formula, symmetry, case, method, remark, result, experimental value
HfTa2C3 (hafnium tantalum carbide), #71, -, GGA-PBE, -, mean distance from Hf to its 6 nearest neighbours 2.279 Å, -
intermetallic CuAl7, #65, -, MACE-MPA-0 (machine-learned potential), -, volume 15.8 Å³ per atom, -
HgZnSe2, R3m, "(11-20) surface, 10.4 Å film", LDA, -, ionization potential 5.50 eV, -
intermetallic NbMo2, #164, -, WC, -, density of states within about 0.2 eV of the Fermi level 0.547 states/eV per atom, -
WMoSi4 (tungsten molybdenum silicide), #11, -, r²SCAN, -, density of states within about 0.4 eV of the Fermi level 0.092 states/eV per atom, -
tetragonal silver gallium disulfide, -, -, GGA-PBEsol, -, lattice constant a 5.667 Å; lattice constant c 10.57 Å, "a = 5.755, c = 10.28 Å (chalcopyrite, 298 K)"
HfGe5N8, I-4, "neutral N vacancy (next to 3 Ge), 28-atom cell", r²SCAN, -, net spin moment of the cell 1 μB; largest spin moment on one atom 0.198 μB, -
PbSiC2, #156, "Ga_Pb (site 2 of 4), dopant: Ga, 25%", GGA-PBE, doubtful, lattice constant c 22.50 Å; mean distance from the doped site to its 4 nearest neighbours 2.057 Å; change in volume per atom -5.412 %, -